{"compound": "O vacancy with added 2 F near the interface of HfO2/SiO2 on Si(001)", "system": "0.1 Å into the amorphous SiO2 from interface 1, the upper (001) face of silicon against SiO2", "method": "HSE06", "remark": "one site in one model; shallow levels aren't counted", "thermodynamically stable charge state across the entire band gap of Si [e]": 0.00}
{"compound": "Si vacancy with added 4 H near the interface of Si3N4 on Si(001)", "system": "in the silicon, 3.8 Å away from interface 1", "method": "HISS", "remark": "one site in one model; shallow levels aren't counted", "thermodynamically stable charge state across the entire band gap of Si [e]": 0.00}
{"compound": "interstitial O near the interfaces of the ZrO2/SiO2 stack on Si(001)", "system": "6.5 Å into the Si from interface 1, the upper (001) face of Si against SiO2, bonded to 2 Si at charge 0", "method": "HSE06", "remark": "one site in one model; shallow levels aren't counted", "thermodynamically stable charge state across the entire band gap of Si [e]": 0.00}
{"compound": "B on Si's site with added H near the interface of SiO2 on Si(001) (model 2)", "system": "8.0 Å into the Si from interface 1", "method": "HISS", "remark": "one site in one model; shallow levels aren't counted", "thermodynamically stable charge state across the entire band gap of Si [e]": 0.00}
{"compound": "Br-decorated •Si≡Si_3 center in the near-interface region of a HfO2/Si(001) stack", "system": "0.6 Å below the upper HfO2/Si(001) interface (interface 1), in the Si", "method": "r2SCAN", "remark": "one site in one model; shallow levels aren't counted; a lower structure may be missing", "thermodynamically stable charge state across the entire band gap of Si [e]": 0.00}
{"compound": "interstitial O near the interface of Hf0.5Zr0.5O2/SiO2 on Si(001)", "system": "0.7 Å into the amorphous SiO2 from interface 2, the first interface of SiO2 with Hf0.5Zr0.5O2, bonded to 1 Hf + 2 Zr at charge 0, bonded to 1 Hf + 2 Si at charge -2", "method": "r2SCAN", "remark": "one site in one model; shallow levels aren't counted; its depth differs with its charge", "thermodynamically stable charge state across the entire band gap of Si [e]": -2}
{"compound": "Si dangling bond backed by N_2O, with added Br, in the interface region of Si4O5N2 on a Si(001) substrate", "system": "4.1 Å from interface 1 on the amorphous Si4O5N2 side", "method": "r2SCAN", "remark": "one site in one model; shallow levels aren't counted; a lower structure may be missing", "thermodynamically stable charge state across the entire band gap of Si [e]": 0.00}